First-principles data

Ru substitution for Si at the (110) TB in MnP-type NiSi, Si-site substitution at the loosest site, GB area per solute 0.68 nm² by DFT-r2SCAN (remark: not checked against measurements) → impurity segregation energy with respect to a substitutional lattice site in bulk NiSi (negative if bound) -0.50 eV